{"formula": "orthorhombic MgCd2Zn2S5", "sg": "Imm2", "case": "-0.5% biaxial strain in the (001) plane", "xc": "PET-OMat-S (machine-learned potential)", "softest optical mode frequency at q = 0 (negative if unstable) [cm-1]": 43.38}
{"formula": "In2Ga2N3As", "sg": "Pm", "xc": "DFT (PBEsol)", "polycrystalline longitudinal sound velocity [km/s]": 5.255, "transverse wave speed c_T in a polycrystalline solid [km/s]": 2.675, "Debye characteristic temperature from elastic data [K]": 356.0}
{"formula": "cubic RuNi3Si8", "sg": "Pm-3m", "case": "+2.4% biaxial strain in the (001) plane, other dimensions held", "xc": "DFT (PBEsol)", "remark": "doubtful", "E_strained − E_unstrained [meV per atom]": 16.43}
{"formula": "BaRh2Sb", "sg": "R-3m", "xc": "hybrid DFT (HSE06)", "formation energy from the elements [eV/atom]": -0.76}
{"formula": "tetragonal PbHg4Se4Te", "sg": "I-4m2", "xc": "DFT (r2SCAN)", "theoretical E_g^dir [eV]": 0.207}
{"formula": "rhombohedral ordered HgSe0.6Te0.4", "sg": "R3m", "xc": "PET-OMAD-S (machine-learned potential)", "elastic constant C44 [GPa]": 10.17, "Poisson's ratio (Voigt–Reuss–Hill average)": 0.377, "polycrystalline longitudinal sound velocity [km/s]": 2.777, "transverse wave speed c_T in a polycrystalline solid [km/s]": 1.232, "Debye characteristic temperature from elastic data [K]": 131.6}
{"formula": "orthorhombic Re2S2TeSe", "sg": "Imm2", "xc": "HISS", "mixing enthalpy with respect to F-43m ReSTe and F-43m ReSSe [meV per atom]": 14.31}
{"formula": "Ca3SeC3", "sg": "Cmmm", "xc": "PET-MAD-S 1.6+D3(BJ) (machine-learned potential)", "bulk modulus K [GPa]": 59}
{"formula": "tetragonal MgLa3Y2", "sg": "P4/mmm", "case": "+0.75% uniaxial strain along [110]", "xc": "MACE-MPA-0 (machine-learned potential)", "softest optical mode frequency at q = 0 (negative if unstable) [cm-1]": 50.19}
{"formula": "2H-SiC", "sg": "P6_3mc", "case": "-0.5% uniaxial strain along [11-20]", "experiment": "unstrained SiC (3C, F-43m): smallest direct gap 6.0 eV (298 K)", "xc": "DFT (PBEsol)", "theoretical E_g^dir [eV]": 3.872}
{"formula": "monoclinic Ba2SiGeO6", "sg": "P2_1", "xc": "DFT (LDA)", "remark": "doubtful: it includes the strain energy of another functional's geometry", "formation energy from the elements [eV/atom]": -2.89}
{"formula": "trigonal Ag2ZrF6", "sg": "P-31m", "xc": "DFT (r2SCAN)", "formation energy from the elements [eV/atom]": -2.76}
{"formula": "tetragonal Sc3Ni2Hg", "sg": "P4/mmm", "xc": "SevenNet-l3i5 (machine-learned potential)", "Hill shear modulus [GPa]": 28.21, "polycrystalline Young's modulus (Hill) [GPa]": 77.20, "elastic constant C11 [GPa]": 137.3, "elastic constant C12 [GPa]": 77.10, "elastic constant C13 [GPa]": 81.81, "elastic constant C33 [GPa]": 124.7}
{"formula": "BeMgSnSiP4", "sg": "I-4", "xc": "DFT (r2SCAN)", "softest optical mode frequency at q = 0 (negative if unstable) [cm-1]": 126.5, "average electronic part of the relative permittivity": 8.739, "mean long-wavelength refractive index": 2.956}
{"formula": "RbK2P", "sg": "Fm-3m", "xc": "PBEsol+D3(BJ)-ATM", "elastic constant C44 [GPa]": 19.42, "Poisson's ratio (Voigt–Reuss–Hill average)": 0.252, "polycrystalline longitudinal sound velocity [km/s]": 3.615, "transverse wave speed c_T in a polycrystalline solid [km/s]": 2.080, "Debye characteristic temperature from elastic data [K]": 224.3}
{"formula": "orthorhombic ordered Sc0.4Al0.6N", "sg": "Imm2", "xc": "DFT (PBEsol)", "volume per atom [A^3/atom]": 11.8}